Calculated properties

crystal, space group, functional, result
In5P2As2Sb, R3m, PBEsol, atomic volume 28.3 Å^3/atom
GaNi2La, "R-3m, rhombohedral", HSE06, lowest zone-center optical phonon frequency (negative if imaginary) 79.99 cm⁻¹